hexagonal Ag3Ca3SbPAs [No. 174] by DFT (PBEsol) → volume 21 Å³/atom
cubic magnesium copper arsenide (Mg3Cu3As4) [No. 215], neutral magnesium vacancy defect, 40-site supercell, all Δμ = 0 relative to the elemental phases by DFT-LDA (remark: doubtful: it includes the strain energy of another functional's geometry) → formation energy 1.6 eV
diamond (C), (111) surface, 8.2 Å film with H-terminated surfaces by hybrid DFT (HSE06) → ionization potential 4.3 eV
tetragonal IrGa3 intermetallic [No. 136] by MACE-MPA-0 (machine-learned potential) → volume 18 Å³/atom
orthorhombic scandium aluminum nitride (Sc2AlN3) [No. 71], (001) surface, film thickness 18.5 Å by PET-OMat-S+D3(BJ) (machine-learned potential) → surface energy 3.1 J/m2
BiTaS4 [Cm], sheet, 1 layer by PBE+D3(BJ) → calculated band gap 0.0 eV
Sn2Ge3Si7 [P3m1], neutral Ge vacancy (site 1 of 3), 36-atom cell, from the pure elements by MACE-MPA-0 (machine-learned potential) (remark: doubtful) → formation energy 2.6 eV
monoclinic zirconium titanium silicide (ZrTiSi2) [No. 11] by DFT (PBEsol) (remark: without LO-TO splitting) → highest zone-center phonon 428 cm-1
monoclinic GeSiO4 [No. 14], neutral oxygen vacancy defect (next to 1 Ge and 2 Si), 36-site supercell, all Δμ = 0 relative to the elemental phases by MACE-MPA-0 (machine-learned potential) → formation energy 5.3 eV
hexagonal-diamond Ge [P63/mmc], (10-10) surface, 3.5 Å film, hydrogen-capped by DFT (PBEsol) → distance between the film's outermost nuclei other than H 1.075 Å, shortest distance between two atoms other than H 2.430 Å
trigonal NbWS2Se2 [No. 156], neutral selenium vacancy defect (next to 3 Nb), 24-site supercell, all Δμ = 0 relative to the elemental phases by optB86b-vdW (remark: doubtful: it includes the strain energy of another functional's geometry) → formation energy 2.1 eV
rhombohedral indium gallium aluminum phosphide (InGa2Al2P5) [No. 160], (11-20) surface, film thickness 5.9 Å by vdW-DF2 → ionization potential 5.6 eV
triclinic Sn3Se4S2 [No. 2], two-dimensional (2D) nanosheet, thickness of 2 layers by r2SCAN+D3(BJ) → calculated band gap 1.3 eV
Nb2Cd3Sb2P2 [Cmm2] by DFT (r2SCAN) → mean distance from Sb to its 5 nearest neighbours 2.815 Å
tetragonal yttrium cobalt boride (YCo2B2) [No. 139], iron at the cobalt position, sublattice concentration 1/10 by MACE-MPA-0 (machine-learned potential) → substitution energy 0.2 eV
orthorhombic vanadium niobium sulfide (VNbS4) [No. 65], (010) surface, film thickness 12.4 Å by DFT (PBEsol) → density of states within about 0.2 eV of the Fermi level 0.679 states/eV per atom
orthorhombic tungsten molybdenum silicide (W2MoSi6) [No. 71], germanium at the silicon position (next to 1 Mo, 5 Si and 4 W), sublattice concentration 1/18 by DFT (PBE) → lattice constant a 3.231 Å, lattice constant b 7.885 Å, lattice constant c 9.693 Å, mean distance from the doped site to its 10 nearest neighbours 2.657 Å, change in volume per atom 0.711 %
cubic aluminum gallium phosphide (Al3GaP4) [No. 215] by DFT (r2SCAN) → formation energy -0.7 eV/atom
AlN [F-43m], Ge substituting for Al, 1 in 27 by HSE03 (remark: doubtful) → net spin moment of the cell 0.000 μB, largest spin moment on one atom 0.000 μB
orthorhombic calcium gallium aluminum antimonide (Ca3GaAl2Sb) [No. 44] by DFT (PBE) → lattice constant a 4.307 Å, lattice constant b 4.575 Å, lattice constant c 19.19 Å, density 3.212 g/cm³, mean distance to the nearest neighbour 2.868 Å, shortest distance between two atoms 2.526 Å
AlCu [P4/mmm], (110) surface, 6.0 Å film by RPBE+D3 → calculated band gap 0.0 eV [experiment: bulk AlCu (body-centered orthorhombic): band gap = 0 eV (metallic, no gap)]
GaVC2 [P63mc], (10-10) surface, 8.6 Å film by optB88-vdW → calculated smallest direct gap 0.158 eV
monoclinic TiHfGe2O8 [No. 6] by DFT (PBEsol) → mean distance from Ti to its 5 nearest neighbours 1.898 Å, mean distance from Ge to its 5 nearest neighbours 1.854 Å
orthorhombic perovskite HfSrO3(001) slab [No. 62], film thickness 5.7 Å by DFT (PBE) (remark: doubtful: it includes the strain energy of another functional's geometry) → surface energy 1.1 J/m2
tetragonal Al3Sn intermetallic [No. 139], (100) surface, film thickness 8.5 Å by revPBE+SOC (remark: doubtful: it includes the strain energy of another functional's geometry) → surface energy 0.4 J/m2
trigonal Lu3ScOs8 intermetallic [No. 156] by DFT (PBE) → calculated band gap 0.0 eV
Pt4Ni4Ge3Si5 [Pm] by optB86b-vdW → density of states within about 0.4 eV of the Fermi level 0.289 states/eV per atom
trigonal Ag3Au intermetallic [No. 164] by DFT-LDA → volume 16 Å³/atom
hexagonal tungsten titanium carbide (WTiC2) [No. 187], neutral titanium vacancy defect, 32-site supercell, all Δμ = 0 relative to the elemental phases by PET-OMat-S (machine-learned potential) → formation energy 5.1 eV
monoclinic ReMoS2Se2 [No. 8] by PBE+D3(BJ) → lattice constant a 12.50 Å, lattice constant b 3.171 Å, lattice constant c 5.559 Å, density 7.690 g/cm³, mean distance to the nearest neighbour 2.428 Å, β of the conventional cell 98.73 °
trigonal potassium silver chromium oxide (K3AgCr2O8) [No. 164] by DFT (PBE) → volume 17 Å³/atom
orthorhombic ZnCdSiO4 [No. 24], neutral cadmium antisite on the silicon site, supercell of 28 atoms by DFT (PBEsol) → calculated widest gap near the Fermi level 1.467 eV, calculated gap between filled and empty levels 0.000 eV